Simulation summary

Formula, Theory, Valence offset (film less substrate) [eV], Conduction offset (film less substrate) [eV]
R-3 MgPdF6(01-12) on R-3c TeO3(01-12), r2SCAN+rVV10 with HSE06 band edges, -0.182, 0.908